Computed values

r2SCAN+rVV10//rev-vdW-DF2 predicts that SiF2(CH3)2 on Pt(111) (remark: the same calculation in rev-vdW-DF2 missed its lab check) has an adsorption energy (negative if bound) of -0.54 eV and a formation energy (against CH4(g), SiH4(g), HF(g) and H2(g)) of -3.01 eV.
r2SCAN-D4//ωB97X-D3(BJ) gives the AlH(CH3)2·HN(CH3)2 adduct preceding gas-phase protolysis to Al(N(CH3)2)(CH3)2 and H2 (total electron spin 0) (remark: not checked against measurements) an enthalpy at 298 K relative to the separated reactants of -123.7 kJ/mol.
r²SCAN gives a vacant O site with H introduced at the defect near the boundary between SiO2 and (001)-oriented Si (a-SiO2 side of interface 1, d = 1.1 Å) (remark: one site in one model; not checked against measurements) a binding energy (positive if bound) relative to interstitial H 2.3 Å into the amorphous SiO2 (Fermi level at the VBM of Si) of 1.06 eV and a binding energy (positive if bound) relative to interstitial H 2.3 Å into the amorphous SiO2 (Fermi level at mid-gap of Si) of 0.92 eV.
r²SCAN gives an interstitial B atom (B_i) in Ta2C (#164) (B at its preferred site, with 6 Ta and 2 C in its coordination shell) a Bader charge of B of -1.72 e and a Bader volume of B of 11.2 Å³.
rev-vdW-DF2 predicts that an ordered monolayer of the carboxylic acid C8H8O2 (R-COOH → RCOO* + H*, R = benzyl, H* on a surface anion) on bare AlN(10-10) (remark: this kind of calculation missed its lab check) has a packing density with the lowest energy per molecule (out of 2.59, 3.24 and 4.32) of 2.59 molecules/nm².
LAK ΔSCF on r2SCAN geometries predicts that an O atom (neighbours Ga at 1.81 Å (which has 4 O), Ga at 1.89 Å (4 O), Zn at 1.95 Å (4 O); 3.24 Å from the defect) at an O vacancy with one H 2.4 Å away (charge -1; as H on metal; the missing O was bonded to 1 In, 1 Ga and 2 Zn; the metals nearest to the vacant site are Zn at 1.5 Å, Zn at 1.6 Å, In at 2.0 Å, Ga at 3.0 Å and Ga at 3.6 Å) in amorphous InGaZnO_x (In/Ga/Zn molar ratio 1/1/2) (remark: not checked against measurements; a learned potential made the glass; it may ionize in a larger cell; metals trap two of the electrons, and in HSE06 such forms are almost never as stable as charge +1; includes a lasting rearrangement of the glass; without the cell's charged background, about 0.2 eV higher per unit of positive charge) has a core-level O 1s binding-energy shift (relative to its element's mean in the defect-free film) of 0.17 eV.
DD-PBE0 on HSE06 geometries predicts that an Os substitutional on Zn (Os_Zn) in B4 ZnO (charge +1, spin 3/2, about Cs symmetry, nucleus: O with 4 Zn at 1.97 to 1.98 Å, 3.44 Å from the atom with the most spin) (remark: the ground state is unsure) has an isotropic ¹⁷O hyperfine coupling a of -9.67 MHz, an axial ¹⁷O hyperfine coupling b (A∥ = a + 2b) of -1.41 MHz, a quadrupole coupling eQVzz/h of ¹⁷O of 0.37 MHz and a net spin on the atom (in its Voronoi cell) of 0.031 electrons.
r2SCAN ΔSCF on r2SCAN+rVV10 geometries predicts that a C atom (in C5H7O2; bonded to 3 H and C; one of 2 alike) of reacted acetylacetone (enol) (split into C5H7O2 (on Hf) and H (on O)) on pristine surface of amorphous HfO2 (θ = 0.84 nm⁻²) (remark: not checked against measurements; one small patch, and a learned potential made the glass; other products may be lower) has a core-level C 1s binding-energy shift (relative to C bonded to 3 H and C in gaseous Hacac, a mean over 2 such atoms) of -0.05 eV, an initial-state part of the C 1s shift (relative to C bonded to 3 H and C in gaseous Hacac, a mean over 2 such atoms) of 0.99 eV and a final-state (screening) part of the C 1s shift (relative to C bonded to 3 H and C in gaseous Hacac, a mean over 2 such atoms) of -1.04 eV.